Computed values

Ta3Rh3Cu4 [P3m1, #156] by DFT-r2SCAN → formation energy per atom 0.2 eV per atom
Zr2IrRu3 [R-3m, #166] by DFT-r2SCAN → lattice parameter a 5.140 Å, c-axis lattice parameter 12.98 Å, density 11.37 g cm⁻³, avg. NN distance r_NN 2.729 Å, shortest bond length from Ru to its first coordination sphere 2.570 Å, maximum first-shell bond length around ruthenium 2.624 Å
MnAu2Sn [Fm-3m, #225] by DFT (LDA) → volume 17 A^3/atom
Sr2RhZn [P21/m, #11] by DFT-PBEsol → density of electronic states g(E) within roughly 0.2 eV on either side of the Fermi level 0.459 states/eV per atom
anti-CdI2-type dititanium oxide by SCAN → density of electronic states g(E) within roughly 0.2 eV on either side of the Fermi level 0.327 states/eV per atom, mean magnitude of the group velocity on the Fermi surface 4.225 10⁵ m/s
Rb2CdPb [Cmcm, #63] by vdW-DF (remark: doubtful: the gap is so narrow that the bands may be crossed or inverted) → calculated E_gap 0.0 eV
Al2TaC2 [Immm, #71] by PET-OMAD-S (machine-learned potential) → min. optical phonon freq. at Γ (imag. as negative) 120.9 cm-1
InBi4Se7 [P-3m1, #164], ε_biax = +2% in the (0001) plane by rVV10 (remark: doubtful: the average over energy may be far from the value at the Fermi level itself, and can even change the other way) → density of electronic states g(E) within roughly 0.4 eV on either side of the Fermi level 0.251 states/eV per atom
CuAg7 [Fm-3m, #225] by vdW-DF3-opt1 (remark: doubtful: it includes the strain energy of another functional's geometry) → formation energy per atom 0.0 eV per atom
PbCdSe2 [P63mc, #186], -3% uniaxial deformation along [11-20] by DFT-HSE06 → calculated minimum direct band gap 1.694 eV
FeCo2Ni [I4/mmm] by DFT-PBEsol → orbital part of the moment on the most strongly magnetic element 0.047 μB
Li2SnTe3 [Imm2, #44] by DFT-r2SCAN (remark: doubtful) → m_h* (harmonic average over directions) 0.942 m_e
ordered Mg1.5Hg0.5Ag [P4/mmm, #123] by r²SCAN-L → formation energy per atom -0.2 eV per atom
C3Cl3N3 [C2/c, #15], at a pressure of 2 GPa by DFT (LDA) → m_h* (harmonic average over directions) 1.632 m_e
RbCuAg2Se2 [C2/m, #12] by HISS+SOC → calculated minimum direct band gap 3.162 eV, m_h* (harmonic average over directions) 0.640 m_e
Cr2Ga2Se5 [P-3m1, #164] by r²SCAN+rVV10 → min. optical phonon freq. at Γ (imag. as negative) 30.23 cm-1
NaTlAs [C2/m, #12] by DFT-r2SCAN → density 6.352 g cm⁻³, avg. NN distance r_NN 2.856 Å, lattice parameter a 11.20 Å, cell length b 4.570 Å, c-axis lattice parameter 7.572 Å, angle between the a and c axes of the conventional cell 125.3 °
EuZnSbF [P4/nmm, #129], shear strain of +2.25% between the [001] and [100] directions by SevenNet-0 (machine-learned potential) → energy difference ΔE with respect to the unstrained lattice 0.455 meV/atom, shear component of the stress tensor 0.316 GPa
Ni7Mg [Fm-3m, #225], ε_biax = +1% in the (001) plane by DFT-PBEsol → energy difference ΔE with respect to the unstrained lattice 1.376 meV/atom, direction-averaged in-plane stress σ_ip (positive for tension) 2.009 GPa
L12-ordered CoPt3, -0.5% uniaxial deformation along [001] by MEAM (force field) → energy difference ΔE with respect to the unstrained lattice 0.159 meV/atom, longitudinal stress in uniaxial tension (+) or compression (−) -0.707 GPa
TaCuAgAl [F-43m, #216] by DFT-r2SCAN → formation energy per atom 0.2 eV per atom
molybdenum disulfide [P-6m2, #187], ε_biax = -1.5% in the (0001) plane by rev-vdW-DF2 → calculated minimum direct band gap 1.859 eV
ordered Zn0.5Cd0.5Te [P-4m2, #115], -1.5% uniaxial deformation along [110] by DFT-r2SCAN → lattice parameter a 4.443 Å, c-axis lattice parameter 12.84 Å, density 5.676 g cm⁻³, avg. NN distance r_NN 2.722 Å, shortest bond length from Cd to its first coordination sphere 2.815 Å, maximum first-shell bond length around cadmium 2.820 Å
Ba3PbW2O6F8 [P1, #1], at the lattice parameters of Ba3CaW2O6F8 by DFT-HSE06 → calculated minimum direct band gap 4.781 eV
FeCo4Pt [P6/mmm] by HISS → maximum spin magnetic moment on a single atom 3.370 μB
B6As5Sb [Pm, #6] by DFT-PBEsol → formation energy per atom 0.1 eV per atom
Y3Pt2Au3 [P-62m, #189] by HSEsol → calculated E_gap 0.0 eV
MnHfSb2 [P-3m1] by HSE12 → min. optical phonon freq. at Γ (imag. as negative) 108.9 cm-1
VS2H [R3m] by HSE06+D3(BJ) → calculated minimum direct band gap 2.774 eV, m_h* (harmonic average over directions) 2.174 m_e, Hill-averaged shear modulus G_H 50.73 GPa, VRH Young's modulus 124.0 GPa, elastic modulus C11 267.1 GPa, elastic modulus C12 81.02 GPa
IrSn [P21/c, #14] by vdW-DF-C09 (remark: doubtful: the average over energy may be far from the value at the Fermi level itself, and can even change the other way) → density of electronic states g(E) within roughly 0.4 eV on either side of the Fermi level 0.264 states/eV per atom
cotunnite (lead chloride), shear strain of +1.5% between the [010] and [100] directions by DFT-r2SCAN (remark: without LO-TO splitting) → highest optical phonon frequency at Γ 223 cm-1
CuZnS2O8 [C2/m, #12], ε_biax = +0.75% in the (001) plane by DFT-r2SCAN → maximum spin magnetic moment on a single atom 0.742 μB, energy difference ΔE with respect to the unstrained lattice 0.685 meV/atom, direction-averaged in-plane stress σ_ip (positive for tension) 1.315 GPa